Formula	Space group	Case	Theory	Remark	Result	experimental value
ordered Ge₀.₇₅Si₀.₂₅O₂	Immm	-	SevenNet-0 (machine-learned potential)	-	energy of formation -1.9 eV per atom	-
vacancy-ordered double perovskite cesium tin(IV) chloride	Fm-3m	+2.4% (001) biaxial strain	DFT (PBEsol)	doubtful	hole mass (harmonic mean over directions) 1.761 m_e	-
ordered Sc₀.₅Ga₀.₅N	R-3m	-	DFT (PBE)	-	elastic constant C33 404.3 GPa; elastic constant C44 73.88 GPa; Poisson's ratio (Hill average) 0.304; longitudinal speed of sound in a polycrystal 7.602 km/s; transverse speed of sound in a polycrystal 4.037 km/s; elastic Debye temperature 610.5 K	-
Pt	Fm-3m	-	DFT (PBE)	-	bulk modulus 250 GPa	bulk modulus 276.4 GPa (300 K, isothermal, reduced from shock-wave data)
2H-tin(IV) sulfide	P-3m1	under uniaxial strain of +1% in the [1-100] direction	PBE+D3(BJ)	-	energy relative to the unstrained cell 0.755 meV/atom; uniaxial stress, positive in tension 1.117 GPa	-
Fe₃Co₄Ni₂Si₃	P-3m1	+2% (0001) biaxial strain, out-of-plane dimension fixed	DFT (PBE)	-	net moment 1.2 μB per atom	-
BaNiSe₂	R-3m	+1% (0001) biaxial strain	DFT (PBEsol)	-	net moment 0.0 μB per atom	-
CuPt-ordered In₀.₅Ga₀.₅P	-	+1.5% (0001) biaxial strain	GLLB-SC	-	hole mass (harmonic mean over directions) 0.214 m_e	-
ordered CsPbCl₁.₅Br₁.₅	Cm	-1.6% (100) biaxial strain	DFT (PBEsol)	-	hole mass (harmonic mean over directions) 0.159 m_e	-
InGaAsSb	R3m	+1.5% uniaxial strain along [11-20]	DFT (PBEsol)	-	energy relative to the unstrained cell 1.420 meV/atom; uniaxial stress, positive in tension 1.093 GPa	-
Ce₂GdO₃	P-3m1	-	SevenNet-0 (machine-learned potential)	-	lowest optical phonon at the zone centre (negative if imaginary) 89.53 cm⁻¹	-
HfCSe₄	C2/m	-	DFT (PBEsol)	-	mean distance from the Hf site to its 7 nearest neighbours 2.836 Å	-